crystal, space group, method, result, experiment
GaAl2SbAs2, #119, PET-OMAD-S (machine-learned potential), arithmetic mean of the Voigt and Reuss shear moduli 32.30 GPa; Hill-averaged Young's modulus 81.97 GPa; c11 107.7 GPa; c12 24.87 GPa; c13 44.92 GPa; c33 87.13 GPa, -
zinc-blende ZnSe, #216, DFT-PBEsol, arithmetic mean of the Voigt and Reuss shear moduli 28.72 GPa; Hill-averaged Young's modulus 75.24 GPa; c11 89.63 GPa; c12 54.07 GPa; c44 39.62 GPa, "shear modulus = 28.5 GPa (polycrystal), Young's modulus = 67 GPa (polycrystal, standard CVD), C11 = 81 GPa (cubic ZnS structure), C12 = 49.8 GPa (298 K), C44 = 39.84 GPa (zinc blende)"
RbK3Cl4, Pm-3m, DFT-PBEsol, arithmetic mean of the Voigt and Reuss shear moduli 9.45 GPa; Hill-averaged Young's modulus 24.13 GPa; maximum zone-centre vibrational frequency of the computational cell 154.5 cm^-1; mixing enthalpy with respect to Fm-3m KCl and Fm-3m RbCl 6.714 meV per atom; ν_VRH 0.277; longitudinal sound velocity v_l (polycrystalline) 3.687 km s⁻¹, "K0.75Rb0.25Cl (alloy, rock salt, Fm-3m): shear modulus = 8.75 GPa (300 K, Hill average from single-crystal constants, resonance), Poisson's ratio = 0.284 (300 K, Hill average from single-crystal constants, resonance), longitudinal speed of sound = 3.615 km/s (300 K, Hill average from single-crystal constants, resonance)"
Ca2MoWO8, #82, PET-OMAD-S (machine-learned potential), arithmetic mean of the Voigt and Reuss shear moduli 33.27 GPa; Hill-averaged Young's modulus 87.88 GPa; maximum zone-centre vibrational frequency of the computational cell 895.9 cm^-1; mixing enthalpy with respect to I41/a CaMoO4 and I41/a CaWO4 -0.025 meV per atom; ν_VRH 0.321; longitudinal sound velocity v_l (polycrystalline) 4.885 km s⁻¹, -
m-ZrO2, -, DFT-PBEsol, arithmetic mean of the Voigt and Reuss shear moduli 90.58 GPa; Hill-averaged Young's modulus 232.6 GPa; ν_VRH 0.284; longitudinal sound velocity v_l (polycrystalline) 7.158 km s⁻¹; polycrystalline transverse sound velocity 3.933 km s⁻¹, "shear modulus = 97 GPa (baddeleyite), Young's modulus = 250 GPa (monoclinic), Poisson's ratio = 0.3 (monoclinic, ceramic); ZrO2 (phase not stated): longitudinal speed of sound = 7020 m/s (ceramic, sample density 5.70 g/cm3), transverse speed of sound = 3660 m/s, or 3.66 km/s (ceramic, sample density 5.70 g/cm3)"
B1 NaH, -, DFT-PBE, arithmetic mean of the Voigt and Reuss shear moduli 19.37 GPa; Hill-averaged Young's modulus 45.53 GPa; c11 44.15 GPa; c12 12.97 GPa; c44 22.40 GPa, -
TaMo2, #139, PET-OMAD-S (machine-learned potential), arithmetic mean of the Voigt and Reuss shear moduli 83.67 GPa; Hill-averaged Young's modulus 224.4 GPa; c11 388.1 GPa; c12 158.6 GPa; c13 162.3 GPa; c33 369.8 GPa, -
LuOF, #166, PET-OMAD-S (machine-learned potential), arithmetic mean of the Voigt and Reuss shear moduli 98.68 GPa; Hill-averaged Young's modulus 237.3 GPa; c11 333.1 GPa; c12 12.69 GPa; c13 87.32 GPa; c33 175.0 GPa, -